{"compound": "Si diffusion into the Rh(111) surface", "system": "1.8 Si per nm², inward diffusion, most stable site on the surface to most stable site at 2.15–4.3 Å depth", "method": "rev-vdW-DF2 + harmonic transition-state theory", "remark": "not checked against measurements; the saddle leads to a state with a displaced host atom", "log₁₀ rate constant (s⁻¹) at 200 °C": -22.3, "log₁₀ rate constant (s⁻¹) at 300 °C": -16.2, "log₁₀ rate constant (s⁻¹) at 400 °C": -11.9}